{"compound": "fcc Ir", "space_group": "Fm-3m", "system": "(111) surface, slab: large", "method": "RPBE", "RPBE ΔE_ads(*H) [eV]": -0.311, "ΔE_CO* (RPBE) [eV]": -1.71, "ΔE(*H) − ΔE(*CO) (GGA-RPBE) [eV]": 1.40}
{"compound": "SiTeS", "space_group": "#14", "method": "HSE06 hybrid DFT", "computed energy band gap [eV]": 2.37}